Calculated properties

HfO2 (Pbca), (211)-oriented surface by r2SCAN -> surface energy per unit area 1.38 J/m2
Zr2As (Pnnm), (100)-oriented surface by r2SCAN+rVV10 -> surface energy per unit area 1.83 J/m2
Ti4Au2AlN2 (P63/mmc) by r2SCAN (remark: the magnetic order is undecided) -> largest site-resolved magnetic moment 0.11 μB, magnetic polarization J 0.05 T, Fermi-level spin polarization magnitude 1 %, energy of the lowest non-ferromagnetic order relative to the ferromagnetic state 2 meV per magnetic atom
KLaMgTeO6 (I-4), O vacancy by the study of a defect in HSE06 (with r2SCAN's lattice and size correction) -> EC − ED (HSE06) 2.15 eV, energy distance from the anion vacancy's deepest charge transition level to the closer band edge with the HSE06 hybrid functional 2.15 eV
Ag3PO4 (P-43m) by r2SCAN -> formation enthalpy -1.19 eV per atom [observed: Ag3PO4 (P-43n): formation enthalpy = -988.31 kJ/mol]
Ca3NaSiS3 (I-43m) by r2SCAN -> volume per atom 23.4 Å3/atom
Zr2CrMgN4 (I-4m2) by r2SCAN -> volume per atom 11.0 Å3/atom
MnP-type PdGe (Pnma), (111) surface by r2SCAN -> surface energy per unit area 1.12 J/m2
HgLa2O2 (I4/mmm) by r2SCAN -> weighted surface energy γ̄ (Wulff shape) 0.69 J/m2, flatness of the Wulff construction 1.36, elongation of the crystal's equilibrium form 1, sphericity Ψ of the equilibrium particle shape 0.88, E_form (5 nm NP) -2.536 eV per atom
Hf2MgN2Se2 (R-3m) by r2SCAN+rVV10 -> bulk modulus B 131 GPa
orthorhombic FeYO3 by PBEsol -> theoretical direct band gap 0.37 eV [observed: band gap = 2.58 eV]
TiAuTe4 (P21/m) by r2SCAN+D4 -> mass density 7.67 g cm⁻³, DOS at EF 0.637 per eV per atom